Simulation summary

Task: estimate the PBEsol ΔSCF on r²SCAN+rVV10 geometries result for an As atom (bonded to 4 Ta of the surface) of reacted AsH3 (split into As (on Ta) and 3 × H (on Ta)) on bare Ta(110) (coverage 0.81 per nm²) (remark: not checked against measurements; other products may be lower).
Answer: XPS chemical shift of As 3d5/2 vs. As bonded to 3 H in AsH3(g) (adsorbate-free surface work function added) -4.13 eV

Task: estimate the r2SCAN meta-GGA result for a Zn atom (bonded to 5 O; 2.78 Å from the defect) at interstitial H (charge +1; as a hydroxyl; nearest metals In at 2.5 Å, Ga at 2.5 Å, In at 2.6 Å, In at 2.7 Å and Zn at 2.8 Å) in amorphous 3:1:2 indium-gallium-zinc oxide (remark: such values missed their lab check; a learned potential made the glass).
Answer: C_Q(⁶⁷Zn) 25.5 MHz and EFG tensor asymmetry 0.20

Task: estimate the binary-encounter-Bethe (BEB) theory on G0W0 levels//ωB97X-D3(BJ) result for gaseous BH2(SMe) (name: (methanethiolato)borane) (remark: not checked against measurements).
Answer: electron-impact TICS at 12 eV 0.368 Å², electron-impact TICS at 15 eV 1.48 Å², electron-impact TICS at 20 eV 3.83 Å², electron-impact TICS at 30 eV 7.07 Å², electron-impact TICS at 50 eV 9.38 Å² and electron-impact TICS at 70 eV 9.67 Å²

Task: estimate the HSE06 hybrid DFT result for Ge on Al's site next to Hf on Al's site in alpha-Al2O3 (R-3c) (charge -1, spin 1/2, about C3 symmetry, nucleus: O with 4 Al at 1.86 to 1.98 Å, 3.02 Å from the atom with the most spin, mean of 3 alike).
Answer: Fermi contact hyperfine coupling a_iso of ¹⁷O -21.2 MHz, ¹⁷O dipolar hyperfine coupling T (A∥ = a_iso + 2T) -2.59 MHz, e²qQ/h for ¹⁷O 2.27 MHz, asymmetry parameter of the electric-field-gradient (EFG) tensor 0.41, site spin magnetisation (Voronoi-cell integration) 0.031 electrons and atomic s spin population ρ_s (PAW sphere) 0.002 electrons

Q: What does ωB97M-V//ωB97X-D3(BJ) give for the product complex of the gas-phase protolysis Rh(hfac)(CO)2 + HCl → RhCl(CO)2 + Hhfac (singlet; Hhfac: hexafluoroacetylacetone (enol), hfac: hexafluoroacetylacetonate) (remark: not checked against measurements)?
A: The H(298 K) − ΣH(free reactants, 298 K) is -8.2 kJ/mol.

Q: What does LAK on r²SCAN geometries give for an O atom (bonded to 1 Ga and 3 Zn at 1.87 to 2.09 Å) (the lower in coupling of 2 such) in amorphous gallium-zinc oxide (1:5 Ga:Zn) (undefected host, quenched structure no. 4) (remark: such values missed their lab check; a learned potential made the glass)?
A: The electric quadrupole coupling constant C_Q of the O-17 nucleus is 2.13 MHz.

Q: What does PBEsol on rescaled r²SCAN geometries give for B hopping between interstitial positions in tetragonal TiAlN2 (I4_1/amd, no. 141) (path involves N kick-out, forming B_N) (remark: not checked against measurements; by separate channels that join only at a higher energy)?
A: The E_m in the (001) plane (w/o ZPE) is 1.08 eV and the E_m in the (001) plane (incl. r2SCAN ZPE) is 1.04 eV.

Q: What does PBEsol ΔSCF on r²SCAN+rVV10 geometries give for a Mn atom (in HMnS; bonded to S, and to 2 O of the surface) of the adsorbed product of the step O-Mn(EtCp)* + H2S → O-Mn(SH)* + EtCpH (earlier: Mn(EtCp)2 binds at O-H and loses EtCp as EtCpH) on (101) face of alpha-cristobalite SiO2 carrying 4.9 hydroxyls per square nanometre as single silanols (at a coverage of 0.61/nm²) (remark: not checked against measurements; the product may have lower forms; less sure, as electrons probably drifted into a level that the hole pulls down; about the mean of a spin-split line; less sure for a transition metal in a compound)?
A: The core-level Mn 2p3/2 binding-energy shift (relative to Mn bonded to 8 C in gaseous Mn(MeCp)(CO)3) is 0.46 eV.

Q: What does DD-PBE0 on HSE06 geometries give for a Mo_Sn center in tetragonal rutile SnO2 (charge 0, spin 1, about C2h symmetry, nucleus: Sn with 6 O at 2.06 to 2.08 Å, 3.2 Å from the atom with the most spin, mean of 2 alike)?
A: The site spin magnetisation (Voronoi-cell integration) is 0.014 electrons.

Q: What does HSE06 hybrid DFT give for Ag on Ti's site in tetragonal SrTiO3 (I4/mcm) (charge -1, spin 1, about C1 symmetry, nucleus: Ti with 6 O at 1.84 to 2.06 Å, 3.9 Å from the atom with the most spin, mean of 3 alike) (remark: hardly checked against measurements for such a metal; some of the distortion may be the host's own)?
A: The isotropic HFCC of titanium-47 is -5.62 MHz and the ⁴⁷Ti anisotropic hyperfine coupling b (A∥ = a + 2b) is -0.96 MHz.

Q: What does RPBE//rev-vdW-DF2 give for the Si2H6* + Br* → SiH3SiH2* + HBr* step on Sc/Si-terminated ScSi(010) in the c < a < b axis setting (remark: not checked against measurements)?
A: The ΔE_r (each adsorbed species calculated separately) is 2.25 eV.

Q: What does DFT (PBEsol) give for the band of the up-and-down vibration of H bonded to three Ru (one mode per cell) at the reacting site after the step MeOH → OMe* + H* (MeOH dissociates at a bond to H) on ruthenium(0001) carrying a quarter monolayer of oxygen in hcp hollows, (2×2) (computational cell 1.0 nm² in area) (remark: such values missed their lab check in r2SCAN+rVV10; the product may have lower forms)?
A: The ω_harm is 1170 cm⁻¹.

Task: estimate the r2SCAN meta-GGA result for an Al_Y center in C-type Y2O3 (6-fold O-coordinated Y site, mean distance 2.28 Å, total magnetic moment 1 μB for q = +1 and 0 μB for q = 0) (remark: such barriers missed their lab check, and real ones can be far lower).
Answer: ΔE_b for electron capture, q = +1 (classical, from potential energy curves along the configuration coordinate) 2.35 eV

Task: estimate the r2SCAN meta-GGA result for a V_Al-O_As pair in cubic AlAs (charge -2, C3v symmetry, local vibrational mode: the 2nd highest of 4) (remark: may lie within the host's longitudinal optical band).
Answer: highest single-atom kinetic energy fraction of the mode among 3 Al neighbors at 1.93 Å from the defect O atom 0.19, fraction of the mode's kinetic energy on an Al atom 1.93 Å from the defect's O (2nd largest fraction among 3 such atoms) 0.19, kinetic energy distribution (KED) fraction for the 3rd most contributing of 3 Al atoms located 1.93 Å from the defect O 0.18 and KE(defect O)/KE(mode) 0.17

Task: estimate the PBEsol ΔSCF on r²SCAN+rVV10 geometries result for an N atom (in C8H19N2OW; bonded to C and W) of the adsorbed product of the step O-W(NtBu)2(NMe2)* + H2O → O-W(NtBu)2(OH)* + HNMe2 (earlier: W(NtBu)2(NMe2)2 binds at O-H and loses NMe2 as HNMe2) on non-crystalline InGaZnO4 carrying 6.9 OH per nm² of surface (at a coverage of 0.86/nm²) (remark: not checked against measurements; one small patch, and a learned potential made the glass; the surface is metastable, as it has a lower form; the product may have lower forms).
Answer: core-level N 1s binding-energy shift (relative to N bonded to C and W in gaseous W(NtBu)2(NMe2)2) 0.21 eV

Q: What does HSE06 on r²SCAN geometries give for a single interstitial Ru atom in a-Sc2O3 (charge state +2, E_F at midgap, averaged over the lowest-energy site of each cell) (remark: not checked against measurements; a learned potential made the glass; the glass settled further in some cells)?
A: The solution energy with a gas-phase Ru atom as reference is -3.28 eV.

Task: estimate the HSE06 on r²SCAN geometries result for a Ga atom (bonded to 5 O; 3.25 Å from the defect) at an O vacancy (charge +2; the missing O was bonded to 3 Ga; nearest metals Ga at 1.6 Å, Ga at 2.2 Å, Ga at 2.6 Å, Ga at 3.3 Å and Ga at 3.4 Å) in amorphous gallium-zinc oxide (5:1 Ga:Zn) (remark: such values missed their lab check; a learned potential made the glass; includes a lasting rearrangement of the glass).
Answer: nuclear quadrupole coupling constant C_Q of ⁷¹Ga -27.6 MHz

Q: What does r2SCAN meta-GGA give for interstitial F in NbB2 (P6/mmm) (under 1 bar of F2, if no compound forms) (remark: not checked against measurements; the real crystal is probably full of vacancies, unlike this ideal one)?
A: The base-10 logarithm of the solid solubility of fluorine at 100 °C in atoms per matrix atom is -49.5, the base-10 logarithm of the solid solubility of fluorine at 400 °C in atoms per matrix atom is -29.5 and the base-10 logarithm of the solid solubility of fluorine at 800 °C in atoms per matrix atom is -20.1.

Task: estimate the r²SCAN+rVV10 result for the band of the W-F stretch of F bonded to Mo and W (2 modes per cell) at the reacting site after the step WF6 → WF5* + F* on clean Mo(110) (computational cell 1.1 nm² in area) (remark: such values missed their lab check in r2SCAN+rVV10; the product may have lower forms).
Answer: ω_harm (lowest mode of the band) 499 cm⁻¹ and harmonic frequency ω of the band's highest-frequency mode 517 cm⁻¹

Task: estimate the ωB97X-D3(BJ) result for the reactant complex of the gas-phase protolysis WBr5 + CH3CH2OH → W(CH3CH2O)Br4 + HBr (doublet).
Answer: H–Br separation for the bond created by the reaction 2.61 Å and hydrogen-bromine bond order from Mayer analysis for the bond that the reaction forms 0.00

Q: What does r²SCAN + harmonic transition-state theory give for an extra C atom in amorphous Ta36Si14N50 (mean over cells, no tunneling) (remark: not checked against measurements; a cell of the glass isn't fully settled; the settled glass's own saddles weren't calculated, which makes the barrier unsure; a most stable site has a host atom moved to another place, and a lower one may have been missed; mostly host atoms move at a saddle, so the prefactor is poor; for H in metallic glasses such barriers are mostly above the measured ones; a learned potential made the glass; may be off by several orders of magnitude)?
A: The decimal logarithm of diffusivity D in m²·s⁻¹ at T = 25 °C is -61.9, the decimal logarithm of diffusivity D in m²·s⁻¹ at T = 100 °C is -50.8 and the decimal logarithm of diffusivity D in m²·s⁻¹ at T = 400 °C is -31.2.

Task: estimate the CCSD(T)//ωB97X-D3(BJ) result for the gas-phase ligand exchange TiCpCl3 + AlH3 → TiHCl3 + AlH2Cp (remark: not checked against measurements; one step's saddle wasn't found in DFT; its basis overbinds saddles with such heavy atoms, so the barrier is probably too low).
Answer: TS enthalpy at 298 K relative to separated reactants (singlet pathway, step 1 of 2) 33.7 kJ/mol

Q: What does r²SCAN on HSE06 geometries give for Zn on Al's site next to a vacancy of N in wurtzite AlN (P63mc) (charge +1, spin 1/2, about Cs symmetry, nucleus: Al with 4 N at 1.84 to 1.90 Å, 3.14 Å from the atom with the most spin) (remark: the isotropic part lacks core polarization)?
A: The isotropic hyperfine parameter a for ²⁷Al is 8.62 MHz and the axial part b of the aluminum-27 hyperfine interaction (A∥ = A_iso + 2b) is 0.31 MHz.

Q: What does TASK give for an interfacial N dangling bond backed by two Al and one Ga, with F added, in Si3N4 on the polar faces of Al0.25Ga0.75N (Si3N4/Al0.25Ga0.75N interface 2, nitrogen-polar (000-1) orientation of the Al0.25Ga0.75N, 1.0 Å into the Al0.25Ga0.75N) (remark: one site in one model; shallow levels aren't counted; a lower structure may be missing; the passivant doesn't stay bonded at the defect; the defect moves or rebonds away from this site; a nearby site is lower; a lower state of another sort isn't counted; its depth differs with its charge)?
A: The equilibrium trap charge state with the Fermi level at E_v of Al0.25Ga0.75N is 0.00 e and the stable defect charge state at E_F = E_C of Al0.25Ga0.75N is -2 e.

Q: What does PBEsol on rescaled r²SCAN geometries give for a free-standing 3.08 nm thick (100) film of TaN (Fm-3m) (14 atomic layers, 300 K, current along [001]) (remark: not checked against measurements; partly reconstructed from the ideal cut)?
A: The Sharvin conductance per unit width with E_F shifted by -0.2 eV is 49.5 G₀/nm, the Sharvin conductance per unit width with E_F shifted by -0.1 eV is 50.9 G₀/nm, the Sharvin conductance per unit width with E_F shifted by +0.1 eV is 51.9 G₀/nm and the Sharvin conductance per unit width with E_F shifted by +0.2 eV is 51.8 G₀/nm.

Q: What does rev-vdW-DF2 give for an individual Pt atom on an uncovered RuAl(110) substrate (remark: the same calculation in r2SCAN+rVV10 missed its lab check on metal adatoms)?
A: The adatom adsorption energy, E_ads = E(slab+atom) − E(slab) − E(atom) is -5.709 eV.

Q: What does PBEsol (partly with r²SCAN force constants) + T-matrix and Boltzmann transport give for interstitial N in wurtzite BeO (P63mc) (charge -1, no free-carrier scattering, 1e20 defects/cm³, averaged over directions) (remark: the same calculation in r2SCAN missed its lab check on dopants that give free carriers; the defect's scattering is probably a little low)?
A: The κ_L (300 K, massless defect, IFC perturbation only) is 168 W/m·K.

Task: estimate the G0W0@ωB97X-D3(BJ)//ωB97X-D3(BJ) result for gaseous LaCl3(NH3) (name: amminetrichlorolanthanum) (remark: not checked against measurements).
Answer: ionisation energy of occupied level 1, counted from the highest, degenerate levels grouped 11.0 eV, ionisation energy of occupied level 2, counted from the highest, degenerate levels grouped 11.3 eV, ionisation energy of occupied level 3, counted from the highest, degenerate levels grouped 11.8 eV, ionisation energy of occupied level 4, counted from the highest, degenerate levels grouped 13.8 eV, ionisation energy of occupied level 5, counted from the highest, degenerate levels grouped 18.8 eV and ionisation energy of occupied level 6, counted from the highest, degenerate levels grouped 22.9 eV

Task: estimate the r2SCAN meta-GGA result for a Hf_Al center in cubic ScAl (Pm-3m, no. 221) (remark: not checked against measurements).
Answer: solution energy of Hf relative to bulk Hf and bulk Al 0.85 eV

Task: estimate the CCSD(T)//ωB97X-D3(BJ) result for the gas-phase dissociative electron attachment e⁻ + TiCpF2 → TiF2 + Cp⁻ (remark: not checked against measurements).
Answer: thermodynamic threshold energy at 0 K 2.57 eV

Q: What does PBE0-D3(BJ)//ωB97X-D3(BJ) give for the gas-phase protolysis Rh(CH3O)F5 + CH3OH → Rh(CH3O)2F4 + HF (remark: the same calculation in ωB97M-V missed its lab check on activation energies; spin-contaminated; a ground state's spin is unsure)?
A: The ΔH‡ for the quartet channel at T = 298 K referenced to the isolated reactants is -3.6 kJ/mol.

Task: estimate the RPBE result for W substituting for Si at the coincidence interface of C54 TiSi2(001) with Si-terminated 3C-SiC(111) (area per solute 0.59 nm², commensurate at 3:7 surface cells, twist angle of 10.7°, in-plane strains of 1.6% and 1% in SiC, lattice axes labelled a < b < c) (remark: the same calculation in r2SCAN missed its lab check; an idealized interface, with no sites tried inside the SiC).
Answer: Rice-Wang strengthening energy per solute atom (positive = strengthening, negative = embrittling), solute remaining on the TiSi2 surface 0.75 eV